Simulation summary

Calculations on a surface Co atom (bonded to 9 Co, and to Al of the adsorbate; 0.1 Å above the adsorbate-free surface's top heavy atom; one of 2 alike) beside intact adsorbed AlEt3 on bare Co(0001) (coverage 1.19 per nm²) with r²SCAN ΔSCF on r²SCAN+rVV10 geometries (remark: its lab check passed, but had no case like this; partly dissociated, with a bond stretched by over 18%; at best metastable, as a reacted form is lower; about the mean of a spin-split line) yield a core-level Co 2p3/2 binding-energy shift (relative to the substrate's own line) of -0.08 eV, an initial-state part of the Co 2p3/2 shift (relative to the substrate's own line) of -0.15 eV and a final-state (screening) part of the Co 2p3/2 shift (relative to the substrate's own line) of 0.07 eV.